Calculated properties

## D03-ordered Fe₃Al, -2.4% uniaxial strain along [111]
GGA-PBEsol results
orbital magnetic moment μL of the most magnetic species: 0.050 μ_B
E_strain: 8.105 meV atom⁻¹
uniaxial stress σ (positive in tension): -9.582 GPa

## hexagonal Ga1 Mn3 (P6₃/mmc, no. 194)
r²SCAN+rVV10 results
remark: doubtful
orbital magnetic moment μL of the most magnetic species: 0.002 μ_B

## cubic Mn3 Sn1 (Fm3̄m, no. 225)
r²SCAN+rVV10 results
remark: not the ground state; doubtful
orbital magnetic moment μL of the most magnetic species: 0.008 μ_B

## tetragonal Ag1 Fe1 Rh2 (P4/mmm, no. 123)
GGA-PBEsol results
remark: not the ground state
orbital magnetic moment μL of the most magnetic species: 0.046 μ_B

## Rh3Co (Pm-3m), +1.5% uniaxial strain along [110]
GGA-PBEsol results
orbital magnetic moment μL of the most magnetic species: 0.087 μ_B
E_strain: 3.100 meV atom⁻¹
uniaxial stress σ (positive in tension): 5.376 GPa

## tetragonal Fe1 Pt3 (I4/mmm, no. 139), +1.5% biaxial strain in the (001) plane
LDA results
orbital magnetic moment μL of the most magnetic species: 0.096 μ_B
E_strain: 5.862 meV atom⁻¹
direction-averaged in-plane stress σip (positive for tension): 4.431 GPa

## tetragonal Fe1 Ge2 Mn1 Y1 (I4̄m2, no. 119), +1.5% biaxial strain in the (001) plane, other dimensions held
r²SCAN results
remark: doubtful
orbital magnetic moment μL of the most magnetic species: 0.013 μ_B
E_strain: 5.243 meV atom⁻¹
direction-averaged in-plane stress σip (positive for tension): 3.054 GPa

## Ru2Co5Ni (I4/mmm)
r²SCAN results
remark: doubtful
orbital magnetic moment μL of the most magnetic species: 0.080 μ_B

## trigonal Co1 Cu1 Ni1 (P3m1, no. 156)
LDA results
orbital magnetic moment μL of the most magnetic species: 0.071 μ_B

## hexagonal Fe2 La1 Sn1 (P6₃/mmc, no. 194), on the lattice of LaFe2Ge
r²SCAN results
remark: doubtful
orbital magnetic moment μL of the most magnetic species: 0.058 μ_B

## cubic Fe4 Re1 V1 (F4̄3m, no. 216), -1% biaxial strain in the (001) plane
r²SCAN results
remark: doubtful
orbital magnetic moment μL of the most magnetic species: 0.065 μ_B
E_strain: 2.899 meV atom⁻¹
direction-averaged in-plane stress σip (positive for tension): -3.410 GPa

## inverse Heusler Fe₂CoGe, +1% biaxial strain in the (110) plane
GGA-PBEsol results
orbital magnetic moment μL of the most magnetic species: 0.035 μ_B
E_strain: 2.708 meV atom⁻¹
direction-averaged in-plane stress σip (positive for tension): 3.823 GPa

## tetragonal Mn1 Os1 Se2 (P4̄m2, no. 115)
rev-vdW-DF2 results
orbital magnetic moment μL of the most magnetic species: 0.095 μ_B

## tetragonal Fe2 Si1 Zn1 (P4/mmm, no. 123), +4.5% uniaxial strain along [001]
LDA results
orbital magnetic moment μL of the most magnetic species: 0.039 μ_B

## VZnGa (P63/mmc), at 6 GPa
r²SCAN results
remark: doubtful
orbital magnetic moment μL of the most magnetic species: -0.021 μ_B

## VMn2Si (P4/mmm), +1.5% biaxial strain in the (001) plane
vdW-DF2 results
orbital magnetic moment μL of the most magnetic species: 0.013 μ_B
E_strain: 5.786 meV atom⁻¹
direction-averaged in-plane stress σip (positive for tension): 5.301 GPa

## MnFe2Ni (P4/mmm)
r²SCAN+rVV10 results
remark: doubtful
orbital magnetic moment μL of the most magnetic species: 0.045 μ_B

## Mn2Rh3Ge (P-3m1)
GGA-PBEsol results
orbital magnetic moment μL of the most magnetic species: 0.023 μ_B
Poisson's ratio (Voigt–Reuss–Hill average): 0.307
longitudinal wave velocity of the polycrystalline aggregate: 5.854 km s⁻¹
speed of sound (shear waves, polycrystal): 3.087 km s⁻¹
ΘD (elastic): 432.0 K

## cubic Co3 Ga1 (Pm3̄m, no. 221), -1% biaxial strain in the (001) plane
WC results
orbital magnetic moment μL of the most magnetic species: 0.096 μ_B

## trigonal Fe2 Ga3 (P3̄m1, no. 164)
GGA-PBEsol results
orbital magnetic moment μL of the most magnetic species: 0.067 μ_B
Poisson's ratio (Voigt–Reuss–Hill average): 0.287
longitudinal wave velocity of the polycrystalline aggregate: 5.204 km s⁻¹
speed of sound (shear waves, polycrystal): 2.846 km s⁻¹
ΘD (elastic): 391.0 K

## tetragonal Co4 Ga1 (I4/m, no. 87), -2.4% biaxial strain in the (001) plane
r²SCAN results
remark: doubtful
orbital magnetic moment μL of the most magnetic species: 0.065 μ_B
E_strain: 8.688 meV atom⁻¹
direction-averaged in-plane stress σip (positive for tension): -5.662 GPa

## tetragonal Al1 Fe1 Sn1 (I4mm, no. 107)
LDA results
orbital magnetic moment μL of the most magnetic species: 0.050 μ_B

## YCo2Sb2 (I4/mmm)
LDA results
orbital magnetic moment μL of the most magnetic species: 0.057 μ_B
Poisson's ratio (Voigt–Reuss–Hill average): 0.348
longitudinal wave velocity of the polycrystalline aggregate: 4.641 km s⁻¹
speed of sound (shear waves, polycrystal): 2.239 km s⁻¹
ΘD (elastic): 285.0 K

## orthorhombic Co1 Pt2 W1 (Cmcm, no. 63)
r²SCAN+rVV10 results
remark: doubtful
orbital magnetic moment μL of the most magnetic species: 0.063 μ_B